Computed values

formula, symmetry, theory, remark, formation enthalpy [eV atom⁻¹]
Cu2SrSiS4, I-42m, DFT (r2SCAN), -, -1.05
ordered Na0.75Li0.25O, Cm, RPA@r²SCAN, -, -1.30
MgBa2F6, I4/mmm, DFT (r2SCAN), -, -4.07
double perovskite DyBa2SbO6, -, MACE-MPA-0 (machine-learned potential), -, -2.84
ThP2S6, P4_2/m, DFT-PBEsol, -, -0.88
Zn3MgS2Te2, Pm, DFT (LDA), -, -0.69
TiTe4, P4/mcc, r²SCAN+SOC, doubtful: it includes the strain energy of another functional's geometry, -0.46
CsAsH, C2/m, DFT (LDA), doubtful: it includes the strain energy of another functional's geometry, -0.34
AlFe5Si4, P4/mmm, DFT-PBEsol, -, -0.62
Au4PtSc5, P4/mmm, hybrid DFT (HSE06), doubtful: it includes the strain energy of another functional's geometry, -0.96
CuIr2Sr2Si3, Amm2, BEEF-vdW, doubtful: it includes the strain energy of another functional's geometry, -0.64
TaW3GeSi7, P4mm, DFT (LDA), doubtful: it includes the strain energy of another functional's geometry, -0.38
Ga4In2PAs5, P3m1, DFT (LDA), doubtful: it includes the strain energy of another functional's geometry, -0.26
Sr3AsSb, Pmmn, PBEsol+D3, -, -1.21
Sc4GeS3, I4/mmm, DFT-PBEsol, -, -1.76
Ti2Co2In, P4/mbm, DFT (r2SCAN), -, -0.26